Relaxed structures from a DFT study of the reaction O-H* + Ga(NMe2)3 → O-Ga(NMe2)2* + HNMe2 (first ligand exchange) on hydroxylated monoclinic HfO2(-111), with 2.3 terminal OH and 2.3 bridging OH per nm²

They can include metastable forms and reference structures, such as a clean host or a free molecule. Learned potentials proposed many of the starting structures, and made any amorphous part.

A slab (C4GaH23Hf36N2O78), relaxed in r2SCAN+rVV10 with the first 45 atoms held:
144
Lattice="11.8704 0 0 -4.9449 11.0328 0 0 0 30" pbc="T T F"
H 5.751 0.775 6.004
H 0.148 4.439 6
H 6.411 8.122 6.001
O 6.536 0.742 6.556
O 0.933 4.409 6.553
O 7.196 8.091 6.554
H 7.313 2.317 6.789
H 1.708 5.995 6.787
H -3.897 9.674 6.787
O 7.827 3.063 7.194
O 2.221 6.74 7.193
O -3.384 10.418 7.194
O 10.59 0.437 7.717
O 4.985 4.115 7.717
O -0.62 7.793 7.717
O 4.18 0.523 7.891
O -1.425 4.201 7.891
O 4.84 7.878 7.891
O 1.743 1.992 8.309
Hf 9.5 2.307 8.263
O 8.008 5.67 8.308
Hf 3.895 5.984 8.263
O 2.403 9.348 8.307
Hf -1.71 9.662 8.263
Hf 6.26 0.164 8.485
O 8.253 0.694 8.528
Hf 3.756 2.563 8.468
Hf 0.655 3.841 8.484
O 2.648 4.372 8.528
Hf -1.849 6.241 8.467
Hf 6.92 7.519 8.484
O -2.957 8.05 8.527
Hf 4.416 9.918 8.467
Hf 0.508 0.409 8.787
Hf 6.774 4.087 8.787
Hf 1.168 7.764 8.787
O 5.817 2.115 9.188
O 0.213 5.793 9.187
O 6.478 9.47 9.187
O -0.555 2.245 9.378
O 5.71 5.923 9.378
O 0.105 9.6 9.378
O 8.502 3.201 9.729
O 2.897 6.879 9.728
O -2.708 10.556 9.728
O 3.698 2.76 10.43
O -1.905 6.454 10.441
O 4.361 10.119 10.432
O 6.609 0.147 10.787
O 1.006 3.828 10.786
O 7.284 7.502 10.8
O 0.206 0.295 10.939
O 6.472 3.979 10.936
O 0.864 7.66 10.948
Hf 5.493 1.974 11.289
Hf -0.124 5.664 11.311
Hf 6.156 9.329 11.292
Hf -0.269 2.276 11.534
Hf 6.001 5.959 11.541
O 4.221 0.416 11.618
O -1.385 4.085 11.604
O 4.886 7.77 11.61
Hf 0.389 9.639 11.591
O 9.624 1.677 11.669
Hf 8.511 3.489 11.748
O 4.019 5.364 11.666
Hf 2.903 7.178 11.746
O -1.581 9.034 11.706
Hf -2.689 10.846 11.754
Hf 8.358 0.118 11.977
Hf 2.756 3.804 11.963
Hf -2.824 7.456 12.021
O 1.772 1.791 12.346
O 8.035 5.465 12.361
O 2.433 9.155 12.353
O 7.227 1.946 12.503
O 1.63 5.635 12.506
O -3.967 9.305 12.51
O 4.562 3.017 12.831
O 5.206 10.356 12.84
O -1.06 6.638 12.885
O -0.277 2.542 13.564
O 5.98 6.213 13.575
O 0.387 9.929 13.616
O 8.8 3.491 13.899
O 3.208 7.2 13.907
O 2.428 3.68 14.045
O -2.401 10.905 13.973
O -3.177 7.318 14.126
O 3.094 11.029 14.079
Hf 1.47 1.696 14.486
Hf 7.738 5.352 14.494
Hf 2.104 9.041 14.492
O 6.241 8.755 14.73
O 5.6 1.426 14.784
Hf 7.593 1.932 14.8
Hf 4.505 3.256 14.782
O 0.01 5.04 14.802
Hf 1.996 5.6 14.784
Hf -3.672 9.296 14.765
Hf 5.131 10.57 14.799
Hf -1.095 6.808 14.921
O 0.215 0.11 14.973
Hf -1.267 3.432 15.037
O 6.518 3.786 15.014
Hf 4.995 7.153 15.028
O 0.926 7.426 15.014
Hf -0.612 10.926 15.165
O -1.472 8.91 15.3
O 9.661 1.565 15.427
O 4.069 5.265 15.412
O 3.264 1.766 15.533
O 9.506 5.243 15.553
O 3.917 9.018 15.568
O 0.418 2.684 16.1
O 6.699 6.419 16.103
O 1.15 10.076 16.084
H 0.952 3.437 16.477
H 7.223 7.165 16.478
H 1.672 10.818 16.49
O 7.332 1.35 16.747
O 1.78 4.899 16.708
O -3.713 8.794 16.708
H 8.151 1.31 17.249
H 2.619 4.827 17.171
Ga -1.955 8.833 17.169
H 1.57 0.296 17.256
N -1.098 7.164 17.46
H 0.81 8.078 17.509
N -1.369 10.641 17.507
C 2.421 0.435 17.923
H 2.694 1.491 17.913
H 8.997 6.091 17.88
H 0.778 6.392 18.037
C 0.237 7.339 18.07
H -1.373 5.211 18.2
C -1.858 6.193 18.257
H 0.528 10.174 18.337
H 5.035 0.849 18.412
C -0.297 10.861 18.498
H 2.096 0.164 18.935
H 0.155 7.666 19.115
H -1.892 6.483 19.315
H -0.679 10.729 19.517

A slab (C4GaH23Hf36N2O78), relaxed in r2SCAN+rVV10 with the first 45 atoms held:
144
Lattice="11.8704 0 0 -4.9449 11.0328 0 0 0 30" pbc="T T F"
H 5.751 0.775 6.004
H 0.148 4.439 6
H 6.411 8.122 6.001
O 6.536 0.742 6.556
O 0.933 4.409 6.553
O 7.196 8.091 6.554
H 7.313 2.317 6.789
H 1.708 5.995 6.787
H -3.897 9.674 6.787
O 7.827 3.063 7.194
O 2.221 6.74 7.193
O -3.384 10.418 7.194
O 10.59 0.437 7.717
O 4.985 4.115 7.717
O -0.62 7.793 7.717
O 4.18 0.523 7.891
O -1.425 4.201 7.891
O 4.84 7.878 7.891
O 1.743 1.992 8.309
Hf 9.5 2.307 8.263
O 8.008 5.67 8.308
Hf 3.895 5.984 8.263
O 2.403 9.348 8.307
Hf -1.71 9.662 8.263
Hf 6.26 0.164 8.485
O 8.253 0.694 8.528
Hf 3.756 2.563 8.468
Hf 0.655 3.841 8.484
O 2.648 4.372 8.528
Hf -1.849 6.241 8.467
Hf 6.92 7.519 8.484
O -2.957 8.05 8.527
Hf 4.416 9.918 8.467
Hf 0.508 0.409 8.787
Hf 6.774 4.087 8.787
Hf 1.168 7.764 8.787
O 5.817 2.116 9.188
O 0.213 5.793 9.187
O 6.478 9.47 9.187
O -0.556 2.245 9.378
O 5.71 5.923 9.378
O 0.104 9.6 9.378
O 8.502 3.201 9.728
O 2.897 6.879 9.728
O -2.708 10.556 9.728
O 3.697 2.76 10.43
O -1.906 6.454 10.44
O 4.361 10.118 10.432
O 6.609 0.147 10.787
O 1.006 3.828 10.786
O 7.284 7.502 10.8
O 0.206 0.295 10.939
O 6.472 3.979 10.936
O 0.864 7.66 10.948
Hf 5.493 1.974 11.289
Hf -0.124 5.664 11.311
Hf 6.156 9.329 11.292
Hf -0.269 2.276 11.534
Hf 6.001 5.959 11.541
O 4.221 0.416 11.619
O -1.385 4.085 11.604
O 4.886 7.77 11.61
Hf 0.389 9.639 11.592
O 9.624 1.676 11.67
Hf 8.511 3.489 11.748
O 4.019 5.364 11.666
Hf 2.903 7.178 11.746
O -1.581 9.034 11.706
Hf -2.689 10.846 11.754
Hf 8.358 0.117 11.976
Hf 2.756 3.804 11.964
Hf -2.824 7.456 12.021
O 1.772 1.79 12.346
O 8.035 5.465 12.361
O 2.433 9.155 12.353
O 7.227 1.946 12.503
O 1.63 5.635 12.506
O -3.967 9.305 12.51
O 4.562 3.017 12.831
O 5.206 10.356 12.84
O -1.061 6.638 12.885
O -0.278 2.542 13.564
O 5.979 6.212 13.575
O 0.387 9.929 13.616
O 8.799 3.49 13.899
O 3.208 7.2 13.907
O 2.428 3.68 14.045
O -2.401 10.905 13.973
O -3.177 7.318 14.126
O 3.094 11.028 14.079
Hf 1.47 1.696 14.486
Hf 7.738 5.352 14.494
Hf 2.104 9.041 14.492
O 6.24 8.754 14.729
O 5.599 1.426 14.784
Hf 7.592 1.932 14.799
Hf 4.504 3.256 14.782
O 0.01 5.039 14.802
Hf 1.996 5.6 14.785
Hf -3.672 9.296 14.765
Hf 5.131 10.57 14.799
Hf -1.096 6.808 14.921
O 0.215 0.11 14.973
Hf -1.267 3.431 15.037
O 6.517 3.786 15.015
Hf 4.995 7.152 15.027
O 0.926 7.426 15.014
Hf -0.612 10.925 15.165
O -1.472 8.91 15.3
O 9.66 1.565 15.427
O 4.069 5.265 15.412
O 3.264 1.766 15.534
O 9.505 5.243 15.552
O 3.917 9.018 15.568
O 0.418 2.683 16.1
O 6.699 6.42 16.103
O 1.15 10.076 16.084
H 0.952 3.437 16.477
H 7.223 7.165 16.477
H 1.671 10.818 16.49
O 7.331 1.35 16.747
O 1.779 4.898 16.707
O -3.714 8.793 16.707
H 8.149 1.31 17.249
H 2.618 4.826 17.172
Ga -1.957 8.833 17.169
H 1.57 0.298 17.256
N -1.1 7.163 17.46
H 0.809 8.074 17.51
N -1.369 10.64 17.507
C 2.421 0.435 17.923
H 2.697 1.491 17.914
H 8.991 6.095 17.88
H 0.774 6.388 18.038
C 0.235 7.336 18.07
H -1.381 5.21 18.197
C -1.862 6.193 18.256
H 0.528 10.174 18.335
H 5.031 0.847 18.418
C -0.298 10.858 18.499
H 2.097 0.164 18.935
H 0.152 7.663 19.116
H -1.895 6.482 19.315
H -0.681 10.72 19.517

A slab (C4GaH23Hf36N2O78), relaxed in r2SCAN+rVV10 with the first 45 atoms held:
144
Lattice="11.8704 0 0 -4.9449 11.0328 0 0 0 30" pbc="T T F"
H 5.751 0.775 6.004
H 0.148 4.439 6
H 6.411 8.122 6.001
O 6.536 0.742 6.556
O 0.933 4.409 6.553
O 7.196 8.091 6.554
H 7.313 2.317 6.789
H 1.708 5.995 6.787
H -3.897 9.674 6.787
O 7.827 3.063 7.194
O 2.221 6.74 7.193
O -3.384 10.418 7.194
O 10.59 0.437 7.717
O 4.985 4.115 7.717
O -0.62 7.793 7.717
O 4.18 0.523 7.891
O -1.425 4.201 7.891
O 4.84 7.878 7.891
O 1.743 1.992 8.309
Hf 9.5 2.307 8.263
O 8.008 5.67 8.308
Hf 3.895 5.984 8.263
O 2.403 9.348 8.307
Hf -1.71 9.662 8.263
Hf 6.26 0.164 8.485
O 8.253 0.694 8.528
Hf 3.756 2.563 8.468
Hf 0.655 3.841 8.484
O 2.648 4.372 8.528
Hf -1.849 6.241 8.467
Hf 6.92 7.519 8.484
O -2.957 8.05 8.527
Hf 4.416 9.918 8.467
Hf 0.508 0.409 8.787
Hf 6.774 4.087 8.787
Hf 1.168 7.764 8.787
O 5.817 2.116 9.188
O 0.213 5.793 9.187
O 6.478 9.47 9.187
O -0.556 2.245 9.378
O 5.71 5.923 9.378
O 0.104 9.6 9.378
O 8.502 3.201 9.728
O 2.897 6.879 9.728
O -2.708 10.556 9.728
O 3.695 2.766 10.433
O -1.901 6.446 10.434
O 4.361 10.118 10.434
O 6.611 0.142 10.786
O 1.009 3.826 10.786
O 7.275 7.518 10.796
O 0.208 0.294 10.94
O 6.466 3.98 10.944
O 0.863 7.652 10.938
Hf 5.492 1.981 11.293
Hf -0.11 5.653 11.295
Hf 6.149 9.33 11.292
Hf -0.269 2.276 11.545
Hf 0.387 9.627 11.543
O 4.222 0.412 11.612
O -1.377 4.089 11.615
Hf 5.995 5.964 11.584
O 4.881 7.771 11.607
O 9.628 1.676 11.673
Hf 8.51 3.497 11.749
O 4.022 5.357 11.688
O -1.597 9.037 11.674
Hf -2.696 10.856 11.746
Hf 2.915 7.168 11.761
Hf 8.359 0.12 11.977
Hf 2.755 3.795 11.984
Hf -2.848 7.464 11.983
O 8.045 5.477 12.331
O 1.77 1.794 12.354
O 2.424 9.143 12.355
O 7.234 1.952 12.489
O 1.634 5.63 12.506
O -3.983 9.31 12.544
O 4.542 2.997 12.842
O -1.051 6.682 12.846
O 5.217 10.346 12.852
O -0.281 2.525 13.576
O 5.993 6.251 13.604
O 0.353 9.87 13.577
O 8.811 3.503 13.909
O -2.402 10.88 13.913
O 3.211 7.193 13.958
O 2.421 3.655 14.081
O -3.163 7.347 14.086
O 3.075 11.029 14.056
Hf 1.471 1.689 14.511
Hf 7.72 5.35 14.492
Hf 2.12 9.026 14.492
O 5.59 1.374 14.736
O -0.003 5.064 14.727
Hf -3.613 9.296 14.748
Hf 7.587 1.919 14.791
Hf 4.493 3.207 14.804
Hf 1.996 5.603 14.803
Hf -1.108 6.87 14.81
Hf 5.147 10.585 14.806
O 6.28 8.763 14.889
O 0.255 0.097 15.004
Hf -1.262 3.47 15.032
O 6.501 3.735 14.958
O 0.894 7.445 15.016
Hf -0.599 10.823 15.041
Hf 5.007 7.163 15.198
O 9.661 1.561 15.417
O 4.052 5.215 15.426
O -1.593 8.934 15.451
O 3.893 9.073 15.503
O 3.26 1.658 15.579
O -2.327 5.324 15.556
O 6.775 6.247 16.029
O 0.417 2.716 16.099
O 1.074 10.063 16.1
H 0.929 3.472 16.494
H 1.592 10.816 16.491
O 7.302 1.343 16.73
O 1.688 5.016 16.736
O -3.819 8.819 16.872
H -2.917 8.772 17.217
H 8.105 1.301 17.257
H 2.491 4.943 17.259
Ga 7.117 7.276 17.5
N 5.208 7.656 17.565
H 5.452 9.752 17.624
H 7.989 4.618 17.987
H 4.816 5.625 17.991
H 3.809 9.195 18.007
C 4.873 8.969 18.124
H 3.462 6.726 18.331
C 4.552 6.613 18.375
N 8.166 6.537 18.814
C 8.177 5.095 18.952
H 5.124 9.013 19.192
H 9.157 4.751 19.311
H 4.851 6.669 19.43
H 7.421 4.723 19.664
H -3.515 8.301 19.937
C 8.364 7.216 20.075
H -2.535 6.948 20.511
H 7.596 6.968 20.828

A slab (C6GaH30Hf36N3O78), relaxed in r2SCAN+rVV10 with the first 45 atoms held:
154
Lattice="11.8704 0 0 -4.9449 11.0328 0 0 0 27.5" pbc="T T F"
H 5.751 0.775 6.004
H 0.148 4.439 6
H 6.411 8.122 6.001
O 6.536 0.742 6.556
O 0.933 4.409 6.553
O 7.196 8.091 6.554
H 7.313 2.317 6.789
H 1.708 5.995 6.787
H -3.897 9.674 6.787
O 7.827 3.063 7.194
O 2.221 6.74 7.193
O -3.384 10.418 7.194
O 10.59 0.437 7.717
O 4.985 4.115 7.717
O -0.62 7.793 7.717
O 4.18 0.523 7.891
O -1.425 4.201 7.891
O 4.84 7.878 7.891
O 1.743 1.992 8.309
Hf 9.5 2.307 8.263
O 8.008 5.67 8.308
Hf 3.895 5.984 8.263
O 2.403 9.348 8.307
Hf -1.71 9.662 8.263
Hf 6.26 0.164 8.485
O 8.253 0.694 8.528
Hf 3.756 2.563 8.468
Hf 0.655 3.841 8.484
O 2.648 4.372 8.528
Hf -1.849 6.241 8.467
Hf 6.92 7.519 8.484
O -2.957 8.05 8.527
Hf 4.416 9.918 8.467
Hf 0.508 0.409 8.787
Hf 6.774 4.087 8.787
Hf 1.168 7.764 8.787
O 5.817 2.115 9.188
O 0.213 5.793 9.187
O 6.478 9.47 9.187
O -0.555 2.245 9.378
O 5.71 5.923 9.378
O 0.105 9.6 9.378
O 8.502 3.201 9.728
O 2.897 6.879 9.728
O -2.708 10.556 9.728
O 3.7 2.767 10.43
O -1.907 6.453 10.44
O 4.368 10.12 10.436
O 6.613 0.147 10.791
O 1.004 3.835 10.786
O 7.286 7.511 10.806
O 0.208 0.291 10.945
O 6.469 3.977 10.933
O 0.863 7.66 10.95
Hf 5.495 1.975 11.289
Hf -0.131 5.671 11.326
Hf 6.156 9.328 11.291
Hf -0.267 2.282 11.535
Hf 6 5.962 11.536
O 4.219 0.419 11.599
O -1.389 4.082 11.603
O 4.884 7.771 11.607
Hf 0.385 9.641 11.599
O 9.628 1.668 11.677
Hf 8.512 3.478 11.744
O 4.021 5.367 11.672
Hf 2.898 7.178 11.744
O -1.589 9.039 11.705
Hf -2.684 10.862 11.749
Hf 8.358 0.113 11.985
Hf 2.754 3.807 11.964
Hf -2.808 7.444 12.022
O 1.766 1.807 12.334
O 8.034 5.454 12.345
O 2.437 9.156 12.349
O 7.225 1.944 12.506
O 1.627 5.635 12.51
O -3.964 9.306 12.542
O 4.562 3.014 12.833
O -1.076 6.636 12.896
O 5.216 10.331 12.858
O -0.28 2.556 13.565
O 5.998 6.237 13.569
O 0.384 9.932 13.615
O 8.786 3.494 13.901
O 3.204 7.197 13.903
O -2.399 10.944 13.934
O 2.428 3.685 14.048
O -3.221 7.295 14.128
O 3.1 11.03 14.079
Hf 1.467 1.709 14.485
Hf 7.754 5.337 14.463
Hf 2.096 9.053 14.485
Hf -3.605 9.304 14.688
O 5.587 1.418 14.809
Hf 7.581 1.92 14.812
Hf 4.5 3.235 14.785
O -0.008 5.063 14.833
Hf 1.97 5.603 14.788
O 6.282 8.736 14.835
Hf 5.151 10.565 14.814
O 0.245 0.092 14.983
Hf -1.268 3.453 15.043
Hf -1.131 6.883 14.988
Hf 4.974 7.161 15
O 0.915 7.444 14.986
O 6.515 3.789 15.054
O -1.567 8.933 15.224
Hf -0.652 10.877 15.212
O 9.668 1.56 15.42
O 4.07 5.271 15.428
O 3.252 1.759 15.537
O 9.479 5.255 15.557
O 3.918 9.021 15.554
O 0.406 2.685 16.098
O 1.16 10.089 16.075
O 6.625 6.35 16.163
H 0.946 3.434 16.483
H 1.672 10.83 16.491
O 1.782 4.875 16.705
H 6.364 5.612 16.726
O -3.689 8.705 16.735
O 7.346 1.355 16.763
H 7.56 7.973 16.884
H 1.523 0.251 17.166
H 2.624 4.797 17.161
H 8.171 1.305 17.254
N -0.999 7.172 17.382
H 0.771 8.346 17.359
N -1.414 10.585 17.462
H 1.018 6.631 17.743
C 2.368 0.398 17.841
H 2.64 1.454 17.812
Ga -2.104 8.738 17.792
H -0.867 5.134 17.929
H -2.519 5.79 17.923
C 0.362 7.49 17.889
C -1.481 6.013 18.163
H 4.926 0.911 18.32
H 0.494 10.254 18.352
C -0.364 10.913 18.456
H 2.035 0.144 18.854
H 7.127 9.152 18.943
H 0.336 7.712 18.963
H -1.404 6.2 19.239
N -2.797 8.621 19.524
H -0.762 10.821 19.474
C 7.714 8.975 19.846
H 7.214 8.179 20.423
H -0.963 8.235 20.479
H -4.218 9.891 20.462
C -2.004 8.459 20.715
H -2.379 7.638 21.35
H -2.006 9.367 21.346

A slab (C6GaH30Hf36N3O78), relaxed in r2SCAN+rVV10 with the first 45 atoms held:
154
Lattice="11.8704 0 0 -4.9449 11.0328 0 0 0 27.5" pbc="T T F"
H 5.751 0.775 6.004
H 0.148 4.439 6
H 6.411 8.122 6.001
O 6.536 0.742 6.556
O 0.933 4.409 6.553
O 7.196 8.091 6.554
H 7.313 2.317 6.789
H 1.708 5.995 6.787
H -3.897 9.674 6.787
O 7.827 3.063 7.194
O 2.221 6.74 7.193
O -3.384 10.418 7.194
O 10.59 0.437 7.717
O 4.985 4.115 7.717
O -0.62 7.793 7.717
O 4.18 0.523 7.891
O -1.425 4.201 7.891
O 4.84 7.878 7.891
O 1.743 1.992 8.309
Hf 9.5 2.307 8.263
O 8.008 5.67 8.308
Hf 3.895 5.984 8.263
O 2.403 9.348 8.307
Hf -1.71 9.662 8.263
Hf 6.26 0.164 8.485
O 8.253 0.694 8.528
Hf 3.756 2.563 8.468
Hf 0.655 3.841 8.484
O 2.648 4.372 8.528
Hf -1.849 6.241 8.467
Hf 6.92 7.519 8.484
O -2.957 8.05 8.527
Hf 4.416 9.918 8.467
Hf 0.508 0.409 8.787
Hf 6.774 4.087 8.787
Hf 1.168 7.764 8.787
O 5.817 2.115 9.188
O 0.213 5.793 9.187
O 6.478 9.47 9.187
O -0.555 2.245 9.378
O 5.71 5.923 9.378
O 0.105 9.6 9.378
O 8.502 3.201 9.728
O 2.897 6.879 9.728
O -2.708 10.556 9.728
O 3.699 2.766 10.428
O -1.908 6.453 10.441
O 4.369 10.123 10.435
O 6.612 0.145 10.792
O 1.004 3.834 10.786
O 7.289 7.514 10.806
O 0.208 0.291 10.944
O 6.469 3.978 10.935
O 0.862 7.66 10.95
Hf 5.495 1.976 11.288
Hf -0.129 5.671 11.324
Hf 6.156 9.328 11.289
Hf -0.267 2.282 11.535
Hf 6.001 5.962 11.537
O 4.22 0.416 11.599
O -1.387 4.083 11.602
O 4.883 7.772 11.594
Hf 0.383 9.639 11.6
O 9.629 1.668 11.678
Hf 8.512 3.482 11.748
O 4.023 5.366 11.674
Hf 2.901 7.179 11.746
O -1.594 9.038 11.705
Hf -2.683 10.863 11.746
Hf 8.358 0.113 11.981
Hf 2.755 3.807 11.964
Hf -2.809 7.44 12.025
O 1.767 1.804 12.333
O 2.433 9.158 12.347
O 8.032 5.457 12.352
O 7.227 1.943 12.502
O 1.629 5.636 12.508
O -3.969 9.309 12.549
O 4.553 3.004 12.831
O -1.072 6.639 12.895
O 5.217 10.325 12.859
O -0.277 2.554 13.566
O 5.995 6.257 13.566
O 0.369 9.914 13.622
O 8.801 3.488 13.901
O 3.211 7.205 13.902
O -2.393 10.938 13.932
O 2.423 3.683 14.047
O -3.209 7.31 14.135
O 3.099 11.029 14.075
Hf 1.471 1.712 14.484
Hf 7.74 5.335 14.481
Hf 2.104 9.048 14.482
Hf -3.601 9.316 14.68
O 5.589 1.411 14.81
Hf 7.583 1.921 14.802
Hf 4.5 3.239 14.783
O -0.005 5.063 14.828
Hf 1.978 5.609 14.782
Hf 5.147 10.571 14.813
O 6.288 8.765 14.891
O 0.252 0.1 14.997
Hf -1.265 3.454 15.041
O 6.507 3.776 14.983
Hf -1.124 6.875 14.985
Hf 4.992 7.15 15.025
O 0.917 7.446 14.985
Hf -0.644 10.881 15.211
O -1.596 8.935 15.294
O 9.673 1.558 15.422
O 4.071 5.27 15.401
O 3.254 1.754 15.534
O 9.485 5.26 15.554
O 3.92 9.021 15.558
O 0.415 2.691 16.1
O 6.671 6.34 16.116
O 1.166 10.082 16.073
H 0.952 3.442 16.481
H 7.237 7.037 16.486
H 1.683 10.82 16.486
O 1.79 4.895 16.704
O 7.355 1.361 16.754
O -3.67 8.797 16.796
H 1.605 0.326 17.209
H 8.182 1.329 17.242
H 2.634 4.819 17.159
H 7.458 9.086 17.336
N -0.983 7.169 17.358
H 0.801 8.327 17.377
N -1.34 10.641 17.503
H 2.73 1.516 17.845
H 1.012 6.624 17.832
Ga -2.006 8.796 17.779
C 2.449 0.463 17.887
H -2.531 5.816 17.902
C 0.358 7.493 17.916
H -0.885 5.157 17.992
H 5.137 0.974 18.076
C -1.501 6.048 18.167
C 4.71 0.019 18.404
H 0.565 10.315 18.409
H 2.115 0.214 18.9
H 7.456 7.545 18.898
H 0.275 7.753 18.983
H -1.453 6.283 19.236
H 4.343 0.155 19.426
N -2.731 8.663 19.515
C 8.02 7.796 19.8
H 8.325 6.836 20.255
H 7.319 8.268 20.508
H -1.06 9.471 20.506
C -1.939 8.857 20.706
H -1.581 7.906 21.141
H -2.519 9.361 21.496

A slab (C6GaH30Hf36N3O78), relaxed in r2SCAN+rVV10 with the first 45 atoms held:
154
Lattice="11.8704 0 0 -4.9449 11.0328 0 0 0 27.5" pbc="T T F"
H 5.751 0.775 6.004
H 0.148 4.439 6
H 6.411 8.122 6.001
O 6.536 0.742 6.556
O 0.933 4.409 6.553
O 7.196 8.091 6.554
H 7.313 2.317 6.789
H 1.708 5.995 6.787
H -3.897 9.674 6.787
O 7.827 3.063 7.194
O 2.221 6.74 7.193
O -3.384 10.418 7.194
O 10.59 0.437 7.717
O 4.985 4.115 7.717
O -0.62 7.793 7.717
O 4.18 0.523 7.891
O -1.425 4.201 7.891
O 4.84 7.878 7.891
O 1.743 1.992 8.309
Hf 9.5 2.307 8.263
O 8.008 5.67 8.308
Hf 3.895 5.984 8.263
O 2.403 9.348 8.307
Hf -1.71 9.662 8.263
Hf 6.26 0.164 8.485
O 8.253 0.694 8.528
Hf 3.756 2.563 8.468
Hf 0.655 3.841 8.484
O 2.648 4.372 8.528
Hf -1.849 6.241 8.467
Hf 6.92 7.519 8.484
O -2.957 8.05 8.527
Hf 4.416 9.918 8.467
Hf 0.508 0.409 8.787
Hf 6.774 4.087 8.787
Hf 1.168 7.764 8.787
O 5.817 2.115 9.188
O 0.213 5.793 9.187
O 6.478 9.47 9.187
O -0.555 2.245 9.378
O 5.71 5.923 9.378
O 0.105 9.6 9.378
O 8.502 3.201 9.728
O 2.897 6.879 9.728
O -2.708 10.556 9.728
O 3.699 2.765 10.428
O -1.907 6.454 10.441
O 4.369 10.124 10.435
O 6.612 0.145 10.792
O 1.004 3.836 10.786
O 7.289 7.514 10.806
O 0.207 0.291 10.944
O 6.469 3.977 10.934
O 0.862 7.66 10.95
Hf 5.496 1.975 11.288
Hf -0.13 5.671 11.325
Hf 6.156 9.328 11.289
Hf -0.267 2.282 11.535
Hf 6.001 5.962 11.536
O 4.22 0.416 11.599
O -1.388 4.084 11.601
O 4.883 7.772 11.594
Hf 0.383 9.639 11.601
O 9.63 1.668 11.68
Hf 8.512 3.481 11.748
O 4.023 5.367 11.675
Hf 2.901 7.179 11.746
O -1.594 9.037 11.706
Hf -2.683 10.863 11.747
Hf 8.358 0.113 11.981
Hf 2.755 3.807 11.962
Hf -2.811 7.44 12.025
O 1.765 1.805 12.332
O 8.032 5.456 12.35
O 2.434 9.158 12.346
O 7.228 1.943 12.502
O 1.628 5.637 12.51
O -3.97 9.309 12.549
O 4.553 3.005 12.828
O -1.073 6.638 12.9
O 5.217 10.322 12.861
O -0.277 2.56 13.565
O 5.997 6.261 13.565
O 0.372 9.912 13.622
O 8.803 3.488 13.901
O 3.21 7.205 13.903
O -2.392 10.939 13.931
O 2.423 3.685 14.043
O -3.211 7.31 14.132
O 3.1 11.028 14.076
Hf 1.471 1.713 14.482
Hf 7.741 5.333 14.479
Hf 2.104 9.047 14.482
Hf -3.599 9.317 14.679
O 5.589 1.411 14.807
Hf 7.583 1.921 14.803
Hf 4.501 3.239 14.78
O -0.005 5.067 14.843
Hf 1.978 5.608 14.781
Hf 5.148 10.572 14.814
O 6.29 8.765 14.903
O 0.251 0.102 14.992
Hf -1.265 3.455 15.043
O 6.508 3.775 14.979
Hf -1.128 6.882 14.985
Hf 4.993 7.15 15.024
O 0.915 7.445 14.992
Hf -0.64 10.884 15.215
O -1.596 8.936 15.289
O 9.672 1.558 15.425
O 4.073 5.27 15.398
O 3.254 1.757 15.528
O 9.483 5.265 15.556
O 3.921 9.02 15.558
O 0.415 2.687 16.099
O 6.668 6.329 16.115
O 1.171 10.082 16.071
H 0.956 3.436 16.48
H 7.245 7.006 16.5
H 1.683 10.824 16.486
O 1.803 4.876 16.699
O 7.347 1.361 16.754
O -3.665 8.796 16.789
H 2.65 4.799 17.149
H 1.641 0.377 17.236
H 8.17 1.33 17.249
H 7.413 8.987 17.3
N -1.011 7.2 17.407
H 0.811 8.291 17.374
N -1.315 10.65 17.491
H 0.982 6.567 17.756
Ga -2.026 8.819 17.804
C 2.503 0.496 17.895
H 2.804 1.544 17.852
H -0.973 5.158 17.945
H -2.591 5.882 17.936
C 0.367 7.455 17.908
C -1.546 6.062 18.182
H 5.084 0.92 18.342
H 0.592 10.246 18.349
C -0.24 10.933 18.473
H 2.193 0.258 18.919
H 0.359 7.679 18.982
H 7.287 9.669 19.068
H -1.463 6.236 19.259
H -0.631 10.84 19.494
N -2.718 8.799 19.551
C -4.071 9.158 19.89
H 7.18 8.291 20.182
H -0.95 8.155 20.486
C -1.99 8.381 20.722
H -4.099 9.864 20.737
H -2.421 7.481 21.193
H -1.981 9.167 21.496
